## lutetium oxide (Lu$_{2}$O$_{3}$) [Ia$\bar{3}$], temperature: 295
r²SCAN results
lattice thermal conductivity along the most conductive direction at 295 K (BTE, r2SCAN): 14.09 W/m-K
directionally averaged lattice thermal conductivity κ$_{l}$ at 295 K for a monoisotopic composition (Peierls–Boltzmann equation, r2SCAN): 14.15 W/m-K
four-phonon scattering fraction for heat-carrying modes at 295 K from the Boltzmann transport equation with r2SCAN: 2.3 %
MFP below which phonons contribute 50% of κ$_{lat}$ at 295 K (r²SCAN, BTE): 162.3 nm
a-axis lattice thermal conductivity at 295 K (r2SCAN, phonon BTE): 14.09 W/m-K
b-axis lattice thermal conductivity at 295 K from the Boltzmann transport equation with r2SCAN: 14.09 W/m-K